Calculated properties

Task: estimate the revPBE+SOC result for AlGaAs2 (#156) (+3.6% biaxial strain in the (0001) plane, other dimensions held).
Answer: harmonic mean of the directional hole effective masses 0.103 mₑ

Q: What does LAK give for BaSrTi2O6 (Fm-3m) (remark: doubtful)?
A: The harmonic mean of the directional hole effective masses is 1.165 mₑ.

Task: estimate the PBEsol result for NbLi3S2Te2 (#35).
Answer: harmonic mean of the directional hole effective masses 0.724 mₑ

Q: What does PBE give for Sr6SiGeO2 (#51) (+0.8% biaxial strain in the (001) plane) (remark: doubtful: the gap is so narrow that the bands may be inverted)?
A: The harmonic mean of the directional hole effective masses is 0.104 mₑ.